Simulation summary

Crystal; Space group; Functional; Density [g/cm3]; Mean nearest-neighbour (NN) spacing [angstrom]; a [angstrom]; b-axis lattice constant [angstrom]; c-axis length [angstrom]; Conventional-cell β [degrees]
Ge3HfO8; P2/m, No. 10; r2SCAN; 7.184; 1.909; 4.509; 2.966; 9.062; 90.34